Simulation summary

beta-N$_{4}$Si$_{3}$ in P6$_{3}$/m, substitutional titanium impurity at the silicon site adjacent to a vacancy on the nitrogen sublattice, N site with 3 Si ligands, mean bond length 1.73 Å, net spin moment 0 μB when the charge is +1 and 1 μB when it is 0; DD-r2SCAN (remark: such values missed their lab check); emission linewidth at 0 K for electron capture by the +1 charge state 0.56 eV; emission linewidth at 0 K for hole capture by the 0 charge state 0.56 eV